{"formula": "Al5 Ni2 Ta1(100) surface", "sg": "#139", "case": "film 9.8 angstroms in thickness", "xc": "r²SCAN+rVV10", "vacuum work function [eV]": 4.57}
{"formula": "MoNiAu2", "sg": "P4mm", "case": "(110) surface, 7.8 Å film", "xc": "HSE06 hybrid DFT", "vacuum work function [eV]": 4.60}
{"formula": "Fe3 Sn1", "case": "(10-10) thin film, ca. 9 Å thick, outermost tin exchanged for lead", "xc": "r2SCAN meta-GGA", "vacuum work function [eV]": 4.35}
{"formula": "PdNi5", "sg": "P-6m2", "case": "(11-20) surface, 6.3 Å film", "xc": "HISS", "vacuum work function [eV]": 4.32}
{"formula": "Co3Cu", "sg": "P4/mmm", "case": "(110) surface, 7.0 Å film", "xc": "r2SCAN meta-GGA", "vacuum work function [eV]": 4.49}
{"formula": "In3SbTe2", "sg": "P-3m1", "case": "(10-10) surface, 3.7 Å film", "xc": "r2SCAN meta-GGA", "remark": "doubtful", "vacuum work function [eV]": 4.52}
{"formula": "Cd1 O1", "case": "(10-10) thin film, ca. 13 Å thick, outermost oxygen exchanged for tellurium", "xc": "HSE06 hybrid DFT", "remark": "doubtful", "vacuum work function [eV]": 4.07}
{"formula": "C1 N1 Zr4(110) surface", "sg": "#109", "case": "film 5.4 angstroms in thickness", "xc": "v2-sregTM", "vacuum work function [eV]": 3.25}